We ran r2SCAN on r2SCAN+rVV10 geometries on a surface Rh atom (bonded to 9 Rh, and to Cl and Al of the adsorbate; 0.1 Å above the adsorbate-free surface's top heavy atom; one of 2 alike) beside intact adsorbed AlCl3 on bare Rh(111) surface (coverage 1.01 per nm²) (remark: at best metastable, as a reacted form is lower) and found that its initial-state Bader charge of Rh (no core hole) is 0.00 e and its Bader charge on Rh in the core-hole state, including the charge of the hole is -0.10 e.